Calculated properties

* Cd4Hg2Se5Te [P3m1], Ga substituting for Hg (site 2 of 2), substitution level 1/6: DFT-PBEsol (remark: doubtful) net spin moment of the cell 0.263 μB, largest spin moment on one atom 0.020 μB
* mitrofanovite Pt3Te4, vanadium substituting for Pt (next to 3 Pt and 3 Te), substitution level 1/12: r2SCAN+SOC (remark: doubtful: it includes the strain energy of another functional's geometry) substitution energy 0.4 eV